At the DFT (r2SCAN) level, a crystalline HfN/Al2O3 gate stack, with 2 interfacial O atoms per nm² (remark: a learned potential made the glass) shows a work function of the parted electrode of 4.664 eV and a unrelaxed work of separation of 3.927 J/m².
According to r2SCAN+rVV10, Ir (111) on a TaN-terminated TaN (10−11) (tungsten carbide structure) substrate (remark: this method failed its lab check) has a work of separation of 3.86 J/m², a work of adhesion (at most twice the metal's surface energy) of 3.86 J/m² and a contact angle of 71 degrees.
At the r2SCAN+rVV10 level, Pb(001) on B-ended AlB2(0001) (aluminium diboride structure) shows a work of separation of 1.27 J/m², a work of adhesion (at most twice the metal's surface energy) of 0.93 J/m², a contact angle of 0 degrees and a spacing of 2.39 Å.
At the r2SCAN+rVV10 level, Zn (0001) on a Ti-terminated Ti2AlC (0001) (211 MAX type) substrate shows a work of separation of 3.57 J/m², a contact angle of 0 degrees and a spacing of 2.26 Å.